monoclinic InScTe<sub>2</sub>Se (space group P2/m) by PBEsol => mean distance from the Te site to its 3 nearest neighbours 2.944 Å
monoclinic ordered Sn<sub>0.75</sub>Ge<sub>0.25</sub>Te<sub>2</sub> (space group P2/m) by PBE+D3(BJ) => mean distance from the Te site to its 3 nearest neighbours 3.005 Å